Simulation summary

polar orthorhombic (Pca21) ZrO2 with Mg on 3.12% of the cation sites and Nb on 6.25% of the cation sites, stress-free, one quasi-random Zr29Nb2MgO64 cell
functional: r²SCAN+rVV10
mean Born effective charge of Nb: 6.26 e
mean Born effective charge of Zr: 5.39 e
mean Born effective charge of Mg: 2.42 e
mean Born effective charge of O: -2.67 e